r2SCAN meta-GGA predicts that La6NiIn2 (P-62m) has a magnetization M of 0.1 μ_B/atom.

r2SCAN meta-GGA predicts that Ti2MoSi2 (P4/mbm) has a mean Bader charge on titanium atoms of 1.32 e, a mean Bader charge on molybdenum atoms of -0.21 e and a mean Bader charge on silicon atoms of -1.22 e.